Calculated properties

ScIn2GaO6 (R3) | DFT-PBEsol | volume 11.6 Å³ per atom
AlB2P2As (No. 8), Si substituting for P (4-fold site), under +3% of biaxial strain in the (10-10) plane (on the ordered crystal's own axes), 1 in 8 | DFT-PBEsol | lattice constant a 5.737 Å | lattice constant b 3.445 Å | lattice constant c 9.250 Å | mean distance from the doped site to its 4 nearest neighbours 2.069 Å | change in volume per atom 0.994 %
KRbHfCl6 (No. 216) | DFT-PBEsol | bulk modulus 17 GPa
AuGa(001) surface (No. 62), 9.7 Å film | MACE-MPA-0 (machine-learned potential) | surface energy 0.63 J/m²
Zn2SeTe (R3m), (11-20) surface, 6.2 Å film | DFT-PBEsol | ionization potential 5.40 eV
ordered Sn0.5Ge0.5Se (No. 26), two-dimensional crystal, 1 layer | DFT (LDA) (remark: doubtful) | ionization potential 4.97 eV
La3ScGe3 (P-6m2), (11-20) surface, 4.7 Å film | DFT (r2SCAN) | work function 2.83 eV
ordered ZnS0.5Se0.5 (No. 115), neutral Zn vacancy, under -0.8% of biaxial strain in the (001) plane, 32-atom cell | DFT (LDA) (remark: doubtful: the moment doesn't fit the electron count, so bands are partly filled on this k-mesh) | net spin moment of the cell 0.834 μB | largest spin moment on one atom 0.187 μB